DFT results

Task: estimate the DFT-r2SCAN result for ScZrRu2 (space group Fm-3m).
Answer: formation energy -0.7 eV/atom

Task: estimate the DFT-PBEsol result for tungsten diboride (space group R3̄m).
Answer: formation energy -0.4 eV/atom

Task: estimate the MS0 result for CaIn2O4 (space group Fd-3m).
Answer: formation energy -2.1 eV/atom

Task: estimate the r2SCAN+rVV10 result for Co₂Ni₄Pt₃ (space group C2/m).
Answer: formation energy 0.0 eV/atom

Task: estimate the PET-OMat-S (machine-learned potential) result for Ta₅NbN₁₀ (space group Amm2).
Answer: formation energy -1.1 eV/atom

Q: What does DFT-r2SCAN give for BaNiRhP2 (space group I-4m2)?
A: The formation energy is -1.0 eV/atom.

Task: estimate the PET-OMat-S (machine-learned potential) result for CaSi₃Ge (space group Fmm2).
Answer: formation energy -0.1 eV/atom

Q: What does PET-MAD-S 1.6 (machine-learned potential) give for SrPdSi (space group P6₃/mmc)?
A: The formation energy is -0.8 eV/atom.

Task: estimate the DFT-HSE06 result for Si₅C₂Ge₂Sn (space group R3m).
Answer: formation energy 0.5 eV/atom

Task: estimate the r2SCAN+rVV10 result for Hf₂GeS₄Se₂ (space group Cm).
Answer: formation energy -1.2 eV/atom

Task: estimate the DFT (LDA) result for CaLaAgCu (space group F4̄3m).
Answer: formation energy -0.2 eV/atom

Task: estimate the RPA@r2SCAN result for Nb₂NiAl₃ (space group R3̄m).
Answer: formation energy -0.5 eV/atom

Task: estimate the SCAN result for WPtAgAl (space group F4̄3m) (remark: doubtful: it includes the strain energy of another functional's geometry).
Answer: formation energy 0.2 eV/atom

Task: estimate the WC result for La₂PdCu₃ (space group Pmm2) (remark: doubtful: it includes the strain energy of another functional's geometry).
Answer: formation energy -0.4 eV/atom

Q: What does DFT-r2SCAN give for BaPb₃Se₄ (space group Cmmm)?
A: The formation energy is -1.1 eV/atom.

Task: estimate the DFT (LDA) result for Ag2GeSeTe (space group P21/m) (remark: doubtful: it includes the strain energy of another functional's geometry).
Answer: formation energy 0.0 eV/atom

Task: estimate the r2SCAN+D3(BJ) result for NbZrS₂Te₂ (space group Cm).
Answer: formation energy -1.1 eV/atom

Task: estimate the DFT-r2SCAN result for Mg₄HgSeTe₄ (space group I4̄).
Answer: formation energy -1.0 eV/atom

Q: What does SCAN+rVV10 give for NaLaHf2O6 (space group R3) (remark: doubtful)?
A: The formation energy is -3.7 eV/atom.

Q: What does DFT-r2SCAN give for In₃Ga₃P₅Bi (space group Cm)?
A: The formation energy is -0.3 eV/atom.

Task: estimate the DFT-HSE06 result for V₆ZnSb (space group Pm3̄).
Answer: formation energy -0.1 eV/atom

Task: estimate the SCAN result for VWSi₂C₄ (space group P3m1) (remark: doubtful: it includes the strain energy of another functional's geometry).
Answer: formation energy 0.1 eV/atom

Q: What does DFT-r2SCAN give for MoRh (space group P4/mmm)?
A: The formation energy is -0.2 eV/atom.

Q: What does DFT-r2SCAN give for LuTaP₂ (space group P6₃/mmc)?
A: The formation energy is -1.2 eV/atom.

Task: estimate the DFT-r2SCAN result for CaRhZn5 (space group P4/mmm).
Answer: formation energy -0.2 eV/atom

Task: estimate the DFT-r2SCAN result for LiBa₂TiO₆ (space group Fm3̄m).
Answer: formation energy -2.4 eV/atom

Q: What does MS2 give for BeCd₃Te₂Se₂ (space group Cmm2) (remark: doubtful: it includes the strain energy of another functional's geometry)?
A: The formation energy is -0.5 eV/atom.

Q: What does rev-vdW-DF2 give for Na₂PbGeTe₄ (space group I4̄2m) (remark: doubtful: it includes the strain energy of another functional's geometry)?
A: The formation energy is -0.5 eV/atom.

Q: What does r2SCAN+D3(BJ) give for PdNiTe₄ (space group P2/m)?
A: The formation energy is -0.3 eV/atom.

Task: estimate the SCAN+rVV10 result for Pb₂ZnSnS₄ (space group Pmm2) (remark: doubtful: it includes the strain energy of another functional's geometry).
Answer: formation energy -0.5 eV/atom

Task: estimate the rMS-RPBEl result for Ag2ZnSiSTe3 (space group Cm).
Answer: formation energy -0.2 eV/atom

Q: What does DFT-r2SCAN give for TiNb₂WN₄ (space group Pmm2)?
A: The formation energy is -1.2 eV/atom.